Computed values

an intermediate of the gas-phase protolysis PtF6 + CH3OH → Pt(CH3O)F5 + HF, triplet, whose only reacting bonds are the old Pt-F and the new H-F | PW6B95-D3(BJ)//ωB97X-D3(BJ) (remark: not checked against measurements; strong spin-orbit coupling is left out) | relative enthalpy at 298 K (vs. separated reactants): -51.6 kJ/mol
the reactant complex of the gas-phase abstraction Ga(C2H5)3 + NH2 → Ga(CH3CH)(C2H5)2 + NH3, doublet | r2SCAN-D4//ωB97X-D3(BJ) (remark: not checked against measurements) | relative enthalpy at 298 K (vs. separated reactants): -130.0 kJ/mol
product-side complex in the gas-phase protolytic ligand exchange Si(OCH3)3(OH) + H2O → Si(OCH3)2(OH)2 + CH3OH, singlet spin state | PBE0-D3(BJ)//ωB97X-D3(BJ) (remark: not checked against measurements) | relative enthalpy at 298 K (vs. separated reactants): -32.4 kJ/mol
reactant complex of the gas-phase protolysis YCp3 + N2H4 → Y(NH2NH)Cp2 + CpH, singlet spin state | ωB97M-V//ωB97X-D3(BJ) (remark: not checked against measurements) | relative enthalpy at 298 K (vs. separated reactants): -84.8 kJ/mol
reactant complex of the gas-phase abstraction Rh(Me-amd)(CO)2 + Cl → Rh(CH3NC(CH3)NCH2)(CO)2 + HCl, doublet; Me-amd: N,N'-dimethylacetamidinate | PBE0-D3(BJ)//ωB97X-D3(BJ) (remark: not checked against measurements) | relative enthalpy at 298 K (vs. separated reactants): -177.3 kJ/mol
product complex of the gas-phase ligand exchange MoO2(acac)2 + Zn(C2H5)2 → MoO2(C2H5)(acac) + Zn(C2H5)(acac), singlet; acac: acetylacetonate | PBE0-D3(BJ)//ωB97X-D3(BJ) (remark: not checked against measurements) | relative enthalpy at 298 K (vs. separated reactants): -101.9 kJ/mol
the product complex of the gas-phase protolysis Ni(EtCp)2 + HI → Ni(EtCp)I + EtCpH, triplet; EtCpH: 1-ethylcyclopentadiene | PW6B95-D3(BJ)//ωB97X-D3(BJ) (remark: not checked against measurements) | relative enthalpy at 298 K (vs. separated reactants): -50.9 kJ/mol
the reactant complex of the gas-phase ligand exchange Ga(C2H5)(CH3)2 + Zn(C2H5)2 → Ga(C2H5)2(CH3) + Zn(C2H5)(CH3), singlet | r2SCAN-D4//ωB97X-D3(BJ) (remark: not checked against measurements) | relative enthalpy at 298 K (vs. separated reactants): -34.7 kJ/mol
the reactant complex of the gas-phase abstraction WH2Cp2 + F → WHCp2 + HF, doublet | r2SCAN-D4//ωB97X-D3(BJ) (remark: not checked against measurements; strong spin-orbit coupling is left out) | relative enthalpy at 298 K (vs. separated reactants): -274.5 kJ/mol
the reactant complex of the gas-phase protolysis Al(CH3)2Cl + (CH3)3CNH2 → Al((CH3)3CNH)(CH3)2 + HCl, singlet | PBE0-D3(BJ)//ωB97X-D3(BJ) (remark: not checked against measurements) | relative enthalpy at 298 K (vs. separated reactants): -130.1 kJ/mol
the product complex of the gas-phase ligand exchange PtH2(CH3)Cp + AlH3 → PtH3Cp + AlH2(CH3), singlet | r2SCAN-D4//ωB97X-D3(BJ) (remark: not checked against measurements) | relative enthalpy at 298 K (vs. separated reactants): -124.9 kJ/mol
reactant complex of the gas-phase oxidative addition Rh(C2H4)Cp + HBr → RhH(C2H4)CpBr, singlet spin state | r2SCAN-D4//ωB97X-D3(BJ) (remark: not checked against measurements) | relative enthalpy at 298 K (vs. separated reactants): -60.9 kJ/mol